First-principles data

According to r2SCAN+rVV10, single Au atom on freestanding pristine monolayer 1H-MoS2 (where the adatom comes to rest) has a Bader charge of Au of -0.06 e, a Hirshfeld moment of Au of 0.65 μB, a net spin moment of 1 μB and a shortest Au-S distance of 2.30 Å.
At the ωB97M-V/C-PCM//B3LYP-D4 level, the Si–O bond-breaking reaction in the etching of SiGe oxide by aqueous HF with H3O⁺, modeled by the SiF3-OGe(OH)3 cluster (1 M pre-complexed etchant, +3 explicit H2O, associative route) (remark: this method missed its lab check; in ωB97M-V/SMD it lies below a neighboring minimum, so is no barrier from that side) shows a Gibbs energy of the third transition state relative to the separated reactants (H transfer, 25 °C) of 37.3 kJ/mol.
According to r2SCAN+rVV10//rev-vdW-DF2, N2 adsorbed on Ru(10-11) (remark: the same calculation in rev-vdW-DF2 missed its lab check on binding energies) has a harmonic free energy of adsorption at 10 Pa (200 °C) of 0.13 eV, a harmonic free energy of adsorption at 10 Pa (300 °C) of 0.38 eV and a harmonic free energy of adsorption at 10 Pa (400 °C) of 0.62 eV.
At the HSE06 on r2SCAN+rVV10 geometries level, polar orthorhombic (Pca21) Hf0.5Zr0.5O2 with Zn on 6.25% of the cation sites and compensating vacancies on 3.12% of the O sites (zero pressure, single Hf15Zr15Zn2O62 SQS realization, lowest switching path found with all atoms free to move independently, 32 f.u.) (remark: not checked against measurements) shows a switching barrier of 23.3 meV per formula unit.